Simulation summary

Crystal; Space group; Case; Functional; Remark; Result
HfO2; Pca21; Al on Hf's site, net spin 2 μB at charge +1 and 1 μB at charge 0; DD-r2SCAN + one-dimensional multiphonon theory with HSE06 coupling; "the same atoms are lower as another defect; from an extrapolated curve; near or past the s-wave limit, so it only shows fast capture; such values missed their lab check badly, and real capture can be far faster"; σ_p (direct multiphonon, 300 K, q = 0) 2e-14 cm²
amorphous In-Ga-Zn-O (In:Ga:Zn = 2:1:3); -; "In atom (bonded to 5 O; to 6 O without the defect; 2.34 Å from the defect) at an O vacancy (charge 0; the missing O was bonded to 2 In, 1 Ga and 1 Zn; nearest metals In at 2.3 Å, In at 2.4 Å, Zn at 2.5 Å, Ga at 3.0 Å and Zn at 3.2 Å)"; LAK on r2SCAN geometries; "such values missed their lab check, which had only other elements; a learned potential made the glass"; C_Q (e²qQ/h) of ¹¹⁵In -250 MHz